With PBEsol, we obtain for the Σ35 (513)[11-2] symmetric tilt grain boundary in fcc Cu (stretched perpendicular to the GB plane at 0 K, in-plane lattice parameters fixed, bicrystal of 40 sites, 4.4 Å minimum width, GBs 12 Å apart, energy cutoff of 450 eV, strain measured from the undoped bicrystal length, tension taken as positive) a tensile stress at 18% strain of 18.7 GPa, a tensile stress at 21% strain of 19.7 GPa and a tensile stress at 22.5% strain of 19.8 GPa.